| Formula | Symmetry | System | Method | Remark | Highest zone-center phonon [cm⁻¹] |
|---|---|---|---|---|---|
| SrPbTi2O6 | P4/mmm | under biaxial strain of +2.25% in the (001) plane | PBEsol | without LO-TO splitting | 755 |
| MgZnSeTe | R3m | - | PBEsol | without LO-TO splitting | 256 |